DFT results

compound & symmetry & theory & remark & ΔE$_f$ [eV per atom] \\
\hline
tetragonal AlCd$_2$CuTe$_4$ & I$\bar{4}$2m & PBEsol & - & -0.33 \\
NiGe & P213 & HSE06 & doubtful: it includes the strain energy of another functional's geometry & -0.19 \\
trigonal BeMg$_2$Se$_2$Te & P3m1 & MACE-MPA-0 (machine-learned potential) & - & -0.96 \\
tetragonal Se$_2$Ti & P4$_2$/mnm & PBEsol & - & -1.01 \\
SrLaCu2Sn12 & I4/mmm & PBEsol & - & -0.15 \\
Ca2RuBiO6 & C2/m & HSE06 & doubtful: it includes the strain energy of another functional's geometry & -1.86 \\
hexagonal GeHfRu & P$\bar{6}$m2 & RPA@r2SCAN & - & -0.54 \\
C6H8P2 & P21/c & r2SCAN+D3(BJ) & doubtful: the cell isn't fully relaxed & 0.00 \\
trigonal GeIn$_4$STe$_6$ & P$\bar{3}$m1 & vdW-DF3-opt1 & - & -0.24 \\
orthorhombic CoGe$_2$IrTi$_2$ & Pmc2$_1$ & r2SCAN & - & -0.67 \\
AgCd2GaS4 & Pmn21 & PBEsol & - & -0.58 \\
Pb6CdSe7 & I4/mmm & SOGGA & doubtful: it includes the strain energy of another functional's geometry & -0.48 \\
monoclinic Cd$_5$S$_2$Se$_3$SnTe & Cm & r2SCAN & doubtful: it includes the strain energy of another functional's geometry & -0.57 \\
LaOs2In2B & P4/mmm & LDA & doubtful: it includes the strain energy of another functional's geometry & -0.19 \\
WC-type SeZr & - & MS1 & - & -1.42 \\
Hf5SnSi2 & I4/mcm & PET-OMat-S (machine-learned potential) & - & -0.62 \\
monoclinic C$_{18}$H$_{10}$F$_2$N$_2$ & P2$_1$/c & rVV10 & - & -0.21 \\
tetragonal Ca$_2$O$_4$Pb & I4/mmm & HSE06 & - & -1.94 \\
TiMnAu6 & P4/mmm & BEEF-vdW & - & -0.07 \\
tetragonal CdNa$_2$Se$_4$Si & I$\bar{4}$2m & PBEsol & - & -0.70 \\
orthorhombic Hg$_4$MgSe$_7$Zn$_2$ & Imm2 & SG4 & - & -0.43 \\
In2Ga2Sb3As & R3m & HSE06 & doubtful: it includes the strain energy of another functional's geometry & -0.21 \\
trigonal InSSbSe$_2$ & P3m1 & HSE06+D3(BJ) & doubtful: it includes the strain energy of another functional's geometry & -0.48 \\
orthorhombic PdV$_2$ & Cmcm & BEEF-vdW & - & -0.08 \\